monoclinic TaW4 in C2/m by EAM (force field) -> volume 16.2 Å³/atom
trigonal CoPd in P3m1, uniaxial strain ∥ [0001]: -1.2% by DFT-PBE -> volume 13.3 Å³/atom
trigonal HfSSe in P3m1 by PBE+D3(BJ) -> volume 22.9 Å³/atom
monoclinic CoPt2NiSi4 in Pm by DFT-PBEsol -> volume 13.2 Å³/atom
orthorhombic ordered Zr0.5Ti0.5Si in Pmmm, at a pressure of 6 GPa by PET-OMat-S (machine-learned potential) -> volume 15.7 Å³/atom
orthorhombic VNbO4 in Cmmm, biaxially strained by +1% in the (001) plane by PET-OMat-S (machine-learned potential) -> volume 11.8 Å³/atom
monoclinic ordered Sb2S1.5Te1.5 in C2/m, at a pressure of 1 GPa by PBE+D3(BJ) -> volume 27.5 Å³/atom
monoclinic In2AlBP4 in Cm by PET-OMAD-S (machine-learned potential) -> volume 20.2 Å³/atom